Simulation summary

Q: What does DFT-HSE06 give for a vacancy–Ga defect pair (V_Si–Ga_Si) in diamond cubic Si (charge -1, spin 1, about C3v symmetry, nucleus: Si with 4 Si at 2.35 to 2.37 Å, 2.37 Å from the atom with the most spin, mean of 6 alike) (remark: the isotropic part lacks core polarization)?
A: The isotropic HFCC of ²⁹Si is -8.83 MHz and the anisotropic ²⁹Si hyperfine constant b (A∥ = a + 2b) is -2.20 MHz.